First-principles data

compound; case; functional; center-to-ligand As-Cl separation [angstrom]; r(As-O) [angstrom]; Cl–As–Cl angle [°]; Cl–As–O interatomic angle [°]
gaseous AsCl2(OiPr); name: dichloro(isopropoxy)arsine; ωB97X-D3(BJ); 2.184; 1.733; 97; 100